1. *CH₃CCHC(CH₃)O → *CH₃CCHCCH₃ + *O on the Al/Ir-terminated IrAl(110) facet: optB88-vdW//rev-vdW-DF2 (remark: not checked against measurements) reaction energy (each species adsorbed separately) -0.64 eV
2. otherwise H-covered Si(001)-(2×1) with SB steps (rebonded), reaction SbH3(g) → SbH2* + H* (dissociative adsorption) at two neighbouring rebonded atoms at a step's foot (bare Si and bare Si), in-plane supercell area 4.73 nm²: HSE06-D3(BJ)//r2SCAN+rVV10 (remark: not checked against measurements) reaction energy (from the separated reactants to the product) -3.04 eV
3. *SiClI → *SiI + *Cl on the Co/Si-terminated CoSi(100) facet: RPBE//rev-vdW-DF2 (remark: not checked against measurements) reaction energy (each species adsorbed separately) -0.13 eV
4. bare Mo(110), reaction HfCp(NMe2)3 → Hf(C5H5)(NMe2)2* + NMe2* (HfCp(NMe2)3 = (cyclopentadienyl)tris(dimethylamido)hafnium), 1.12 nm² cell: r2SCAN+rVV10 (remark: not checked against measurements) reaction energy (from the separated reactants to the adsorbed products, with the surface annealed) -3.79 eV